Computed values

Calculations on an O atom (neighbours Ga at 1.84 Å (which has 4 O), Ga at 1.84 Å (4 O), Ga at 1.96 Å (5 O)) in amorphous oxide of Ga and Zn in the atomic ratio 1:2 (quenched sample no. 4, free of defects, convolved with a 1 eV broadening function, energies calibrated on the observed peak of ZnO) with r2SCAN with half a core hole (remark: such values missed their lab check; a learned potential made the glass) yield an onset of the O K-edge absorption (where the cross-section reaches 0.25 Mb) of 532.60 eV, a centroid of the O K-edge absorption (over 528 to 548 eV) of 539.50 eV, a peak energy of the O K-edge absorption (1st of 2 peaks) of 534.7 eV and a peak energy of the O K-edge absorption (2nd of 2 peaks) of 543.4 eV.
With HSE, we obtain for the Sn(Hf)-W(Hf) associate in m-HfO2 (charge 0, spin 1, about C1 symmetry, nucleus: O with 1 W at 2.02 Å and 2 Hf at 2.06 to 2.15 Å, 2.02 Å from the atom with the most spin) a principal ¹⁷O hyperfine value (smallest in size) of -0.20 MHz, a principal ¹⁷O hyperfine value (middle in size) of 2.88 MHz, a principal ¹⁷O hyperfine value (largest in size) of -5.44 MHz and a core-polarization part of the isotropic ¹⁷O hyperfine coupling of 1.38 MHz.
Calculations on the gas-phase reaction Ir(hfac)(CO)2 + CH4 → IrH(hfac)(CH3)(CO)2 (hfac: hexafluoroacetylacetonate) with PBE0-D3(BJ)//ωB97X-D3(BJ) (remark: the same calculation in ωB97M-V missed its lab check on transition metals' reaction enthalpies) yield a reaction enthalpy at 298 K of 49.1 kJ/mol.
Calculations on the reaction N2H4(g) → N2H3* + H* (dissociative adsorption; N2H3 goes to the In atom and H to the N atom) at two bonded surface atoms (bare In and bare N) on clean (11-20) surface of InN (1.40 nm² surface cell) with rev-vdW-DF2//r2SCAN+rVV10 (remark: r2SCAN+rVV10 missed its lab check on barriers; a higher saddle may lie on the way) yield an activation barrier (from the adsorbed state) of 1.13 eV, a transition-state energy (relative to the separated reactants) of -0.72 eV and a reverse barrier (from an intermediate) of 0.52 eV.
Calculations on an O atom (bonded to 2 In and 2 Zn; 2.73 Å from the defect) at an O vacancy with one H 3.7 Å away (charge +1; as H on metal; the missing O was bonded to 3 In and 2 Zn; the metals nearest to the vacant site are Zn at 2.2 Å, In at 2.2 Å, In at 2.3 Å, In at 2.5 Å and Zn at 2.5 Å) in amorphous oxide with a metal composition of In:Ga:Zn = 2:1:3 with r²SCAN (remark: not checked against measurements; a learned potential made the glass; without the cell's charged background, about 0.2 eV higher per unit of positive charge; with the core hole its sign may differ) yield an initial-state O 1s binding-energy shift (relative to its element's mean in the defect-free film) of -0.13 eV and an initial-state O 1s binding-energy shift (relative to the same atom without the defect) of 0.18 eV.
Calculations on the Ga(Al)-V(O) associate in alpha-Al2O3 (net spin moment: 1 μB for charge -1, 0 μB for charge -2) with HSE (remark: such values missed their lab check) yield a relaxation energy (charge -1, from the geometry of charge -2) of 1.50 eV, a Huang Rhys factor (charge -1, from the geometry of charge -2) of 43, an effective phonon energy (charge -1, along the -1/-2 configuration coordinate) of 28 meV, a relaxation energy (charge -2, from the geometry of charge -1) of 1.46 eV, a Huang Rhys factor (charge -2, from the geometry of charge -1) of 40 and an effective phonon energy (charge -2, along the -1/-2 configuration coordinate) of 29 meV.
Calculations on the reaction Ru(cymene)(tmm)* → Ru(cyclo[C(C(CH3)2)CHCHC(CH3)CHCH])(tmm)* + H* on Ru(0001) precovered with 3.8 NH per nm² (1.59 nm² cell, cymene: p-cymene, tmm: trimethylenemethane) with rev-vdW-DF2 (remark: this method missed its lab check on clean surfaces' barriers) yield an activation barrier from the adsorbed reactant of 0.37 eV and an energy of the transition state less that on the clean surface, both relative to the gas of 1.00 eV.
Calculations on a vacancy of O next to interstitial H in hexagonal La2O3 (space group P-3m1) (charge -3, spin 1, on the O site with 4 La at a mean 2.39 Å, about C3v symmetry, nucleus: O with 4 La at 2.30 to 2.50 Å, 2.5 Å from the atom with the most spin, mean of 3 alike) with HSE (remark: not fully relaxed) yield a principal ¹⁷O hyperfine value (smallest in size) of 1.02 MHz, a principal ¹⁷O hyperfine value (middle in size) of -1.54 MHz, a principal ¹⁷O hyperfine value (largest in size) of -4.60 MHz and a core-polarization part of the isotropic ¹⁷O hyperfine coupling of 1.91 MHz.
Calculations on gaseous MgCp(CF3) (name: (cyclopentadienyl)(trifluoromethyl)magnesium) with binary-encounter-Bethe (BEB) theory on G0W0 levels//ωB97X-D3(BJ) (remark: not checked against measurements) yield an electron energy at the peak of the ionization cross section of 82 eV.
With optB86b-vdW on r2SCAN geometries, we obtain for germanium diffusion by exchange with a vacancy in tetragonal Nb4N3 (space group I4/mmm, tetragonal) (replacing niobium, with a niobium-site vacancy as its partner) (remark: not checked against measurements) a solute-vacancy binding energy (positive if they attract) of 0.30 eV.
Calculations on the surface reaction of adsorbed Zr(C2H5)Cl3 with adsorbed H, giving adsorbed ZrCl3 and C2H6, on the Al-terminated (110) face of D0₂₃-type ZrAl3 with optB88-vdW//rev-vdW-DF2 (remark: this method puts whole depositions too far uphill) yield a reaction energy (each species adsorbed separately) of 0.26 eV.
Calculations on the reaction Si-O + H2 → Si-H + H-O of one molecule with one Si-O bond in amorphous Si44O66 cell representing SiOₓ at x = 1.5 (at one Si–O bond (1.66 Å) chosen for its low-lying transition state, where the attacked Si has 3 O and 1 Si neighbors and the leaving O has 2 Si neighbors and a bond angle of 121°) with r2SCAN+rVV10 (remark: this method missed its lab check on reaction energies; the glass is a bond-switching model) yield a free energy of reaction (each gas at 1 bar, 25 °C) of 1.73 eV, a free energy of reaction (each gas at 1 bar, 400 °C) of 2.18 eV and a free energy of reaction (each gas at 1 bar, 900 °C) of 2.78 eV.
Calculations on the Hf(Al)-Si(Al) associate in AlN (lowest-energy structure taken separately for each charge) with r²SCAN (remark: not checked against measurements) yield a lowest principal value of the elastic dipole (positive if it expands the crystal) (charge -1, Fermi level at the valence band top) of 7.7 eV, a middle principal value of the elastic dipole (positive if it expands the crystal) (charge -1, Fermi level at the valence band top) of 18.6 eV and a highest principal value of the elastic dipole (positive if it expands the crystal) (charge -1, Fermi level at the valence band top) of 22.3 eV.
Calculations on an O atom (neighbours Ga at 1.88 Å (which has 5 O), Ga at 1.98 Å (6 O), In at 2.18 Å (5 O), In at 2.50 Å (4 O); 2.75 Å from the defect) at an O vacancy (charge 0; the missing O was bonded to 4 In; nearest metals In at 1.6 Å, In at 2.2 Å, In at 2.2 Å, In at 2.6 Å and In at 3.6 Å) in amorphous oxide of In and Ga in the atomic ratio 2:1 with r2SCAN with a full core hole (remark: such values missed their lab check; a learned potential made the glass) yield a shift of the onset of the O K-edge absorption (relative to the same atom without the defect) of -0.49 eV and a shift of the centroid of the O K-edge absorption (relative to the same atom without the defect) of -0.29 eV.
Calculations on the ligand transfer F* + HCl → Cl* + HF, which hands Cl to a top Sc atom (originally bonded to 5 F) on fivefold site on the (100) surface of ScF3 (1.62 nm² surface cell) with RPBE//r2SCAN+rVV10 (remark: not checked against measurements) yield an energy of the most strongly bound state found (relative to the separated reactants) of -0.47 eV and a reaction energy (from the most strongly bound state found to the separated products) of 0.80 eV.
With DD-PBE0 on HSE06 geometries, we obtain for the Al(Zr)-Ti(Hf) associate in ordered Hf0.5Zr0.5O2 (space group Pc, monoclinic) (polar orthorhombic phase, Hf and Zr in alternate (001) planes, charge 0, spin 1/2, about C1 symmetry, nucleus: Zr with 7 O at 2.03 to 2.46 Å, 2.46 Å from the atom with the most spin) (remark: a lower, rearranged state exists) a quadrupole coupling eQVzz/h of ⁹¹Zr of -36.0 MHz and a net spin on the atom (in its Voronoi cell) of -0.007 electrons.
With r²SCAN, we obtain for an O atom (bonded to 2 In and 2 Zn at 1.97 to 2.15 Å) in amorphous In-Ga-Zn oxide (In:Ga:Zn = 5:1:3) (defect-free, quenched sample 6) (remark: such values missed their lab check; a learned potential made the glass) a quadrupole coupling C_Q of ¹⁷O of 3.60 MHz and a field-gradient asymmetry η of 0.17.
With optB86b-vdW, we obtain for a bilayer of SnSSe (S-Sn-Se from the bottom) on SnS2 in AbC BcA stacking (sites lettered from the bottom, anions in capitals, strained to a common lattice) (remark: not checked against measurements) a valence band maximum relative to the vacuum above of -5.995 eV and a conduction band minimum relative to the vacuum above of -5.368 eV.
With LAK + defect scattering theory, we obtain for off-center substitutional Cl at the Y site in orthorhombic YSi (space group Cmcm, orthorhombic) (remark: not checked against measurements) a residual resistivity in the dilute limit (averaged over directions) of 90.3 μΩ cm per at.%.
With HSE, we obtain for a P(S) center in cubic ordered ZnSe0.25S0.75 (space group P-43m, cubic) (alloy with an ordered atomic arrangement) (remark: not checked against measurements) an emission width at 300 K (electron capture at charge 0) of 0.38 eV.
Calculations on GaN(10-10), bare before modification, with each of 3.0 N per nm² replaced by 3 Br (0.99 nm² surface cell) with r2SCAN+rVV10 (remark: a rebuilt layer, which a real surface needn't reach) yield a mean Bader charge before the modification (lifted surface Ga bonded to 3 Br of the added atoms) of 1.55 e and a mean Bader charge after the modification (lifted surface Ga bonded to 3 Br of the added atoms) of 1.48 e.
With r²SCAN, we obtain for the B(Ga)-O(As) associate in GaAs (charge +1, Cs symmetry, local vibrational mode: the 4th highest of 4) (remark: the structure may be metastable in r2SCAN) a harmonic wavenumber of 370 cm-1, a harmonic wavenumber (¹⁸O in place of ¹⁶O at the defect's O) of 364 cm-1 and a harmonic wavenumber (¹⁰B in place of ¹¹B at the defect's B) of 379 cm-1.
Calculations on the reaction Hf-O + CH3OH → Hf-OCH3 + H-O of one molecule with one Hf-O bond in amorphous HfSiO4 (at one 2.19 Å bond picked as typical, with the attacked Hf bonded to 7 O, and the leaving O to 1 Si and 2 Hf at angles of 87° and 136° to the bond) with r2SCAN+rVV10 (remark: barely checked against measurements; a learned potential made the glass; other bonds change too; probably about 0.2 eV too low, to judge by coupled cluster on molecules; the search is unsure in glasses with a metal; the attacked bond doesn't fully break) yield a transition-state energy (relative to the free gas and the empty glass) of 1.83 eV.
With r2SCAN molecular dynamics, we obtain for the recoil ejection of Cl from the surface of Cl-modified MgO(100) (O → 2 Cl, 0.7 per nm²), initially bare (1.41 nm² slab at 0 K, outermost Cl with 2 bonds to substrate Mg, launched at 5.393 eV along the outward normal, single run) a kinetic energy of the Cl along the normal (at 9.72 fs) of 4.98 eV, a kinetic energy of the Cl along the normal (at 20.41 fs) of 4.30 eV, a kinetic energy of the Cl along the normal (at 29.93 fs) of 3.84 eV and a kinetic energy of the Cl along the normal (at 42.03 fs) of 3.44 eV.
Calculations on Mo in place of one Co atom in the top plane of the Co/Si-terminated CoSi2(110) surface with rev-vdW-DF2 (remark: this method missed its lab check on pure metals) yield a substitution energy (Mo taken from solid Mo, Co returned to ferromagnetic solid Co) of 1.36 eV.
Calculations on the (4 3 -1) facet of WSi2 (C11b-type, unreconstructed (110) vicinal, most stable edge termination (PBEsol, chemical potentials at midpoint), lowest-coordinated atom Si (CN = 5), stoichiometric step) with LDA on rescaled PBEsol geometries (remark: not checked against measurements) yield a surface energy of 2.70 J/m2.
Calculations on Ni-doped Σ3 (111)[1-10] symmetric tilt grain boundary of fcc Al (one segregated atom for every 0.83 nm² of boundary) with GGA-PBEsol (remark: only its sign in r2SCAN was checked against measurements; may depend on the cell's size) yield a Rice-Wang change in the work of separation per solute atom (negative if embrittling) (solute left where the cleavage finds it) of 0.26 eV.
Calculations on Si-doped InAlP2 (P-4m2, 1.4×10²¹ cm⁻³, 12.5% of In sites substituted) (non-SOC calculation, ordered alloy host at its undoped r2SCAN lattice constants, periodic neutral impurity array) with LAK on r2SCAN geometries (remark: not checked against measurements) yield a band velocity relative to the undoped band's (corrected for the array's band folding, at the Fermi surface) of 0.99, a spectral weight kept by the unfolded band (at the Fermi surface) of 83 %, a share of the band on Si (at the Fermi surface) of 9.1 % and a share of the band on the replaced atom before doping (at the Fermi surface) of 5.3 %.
Calculations on a Ga atom (bonded to 5 O; 3.98 Å from the defect) at an O vacancy holding one H (charge +1; as H on metal; the missing O was bonded to 1 In, 1 Ga and 1 Zn; nearest metals In at 1.7 Å, Zn at 2.1 Å, Ga at 2.4 Å, In at 3.2 Å and In at 3.4 Å) in amorphous In-Ga-Zn oxide (In:Ga:Zn = 2:3:1) with HSE06 on r2SCAN geometries (remark: such values missed their lab check; a learned potential made the glass; includes a lasting rearrangement of the glass; the sign means little, as η is near 1) yield a quadrupole coupling C_Q of ⁷¹Ga of -19.7 MHz.
Calculations on Ga_As point defect near the interface of a coherent Al0.25Ga0.75As epilayer on GaAs(001) (depth 0.9 Å in GaAs from interface 1, 4 Ga nearest neighbours) with TASK (remark: one site in one model; not converged with the cell's size; the same calculation in HSE06 missed its lab check) yield a transition level above valence band of GaAs (0/-1) of 0.26 eV and a transition level above valence band of GaAs (-1/-2) of 0.69 eV.
With RPBE//rev-vdW-DF2, we obtain for the reaction IrCl(CO)3* → IrCl(CO)2* + CO* on Si-terminated IrSi(011) (axes b < a < c) precovered with 3.8 N(CH3)2 per nm² (surface cell area 1.57 nm²) (remark: the saddle has no imaginary mode on a rigid slab; it binds differently on the clean surface; the top lies below the separated reactants or products) an energy of the transition state less that on the clean surface, both relative to the gas of 2.00 eV.
Calculations on an ordered monolayer of the thiol C4H10S (R-SH → RS* + ½ H2, R = butyl) on bare Nb(110) (3.72 molecules per nm², 2 per cell) with BEEF-vdW on rev-vdW-DF2 geometries (remark: this kind of calculation missed its lab check; such changes were mostly too negative) yield a change in work function on coating of -1.79 eV.